{"formula": "interstitial B at the Σ7 (321)[-111] symmetric tilt grain boundary in CsCl-type RuAl", "case": "solute concentration per unit boundary area: 1.0 nm⁻²", "xc": "RPBE", "remark": "not checked against measurements", "segregation energy from the same sort of site in bulk RuAl (negative if bound) (most stable site) [eV]": -1.31}